Simulation summary

According to RPBE at r2SCAN's lattice, the complex formed by an aluminum dopant on a silicon site and a gallium dopant on a silicon site in quartz (silica) in P3221, No. 154 (charge -1, C1 symmetry) has an average Al–O bond length over 3 bonds to the defect Al of 1.731 Å.